Task: estimate the r2SCAN molecular dynamics result for the recoil ejection of H from the surface of Ge(100)-(2×1) with one OH and one H on each dimer, all OH on the same side of the dimer row (single trajectory, topmost H bonded to 1 surface O atom and given 5.664 eV of kinetic energy along the outward normal, 1.28 nm² supercell, T = 0 K).
Answer: strongest attractive force pulling the hydrogen atom back towards the surface 5.26 eV/Å, upward displacement of the H atom at maximum force 0.70 Å, exit angle relative to the surface normal as the hydrogen breaks free 58 deg, in-plane kinetic energy of H on leaving the surface 0.50 eV, E_k(slab) when the H gets clear of the surface 0.29 eV and maximum displacement magnitude among slab atoms when the H recoil has just cleared the surface 0.10 Å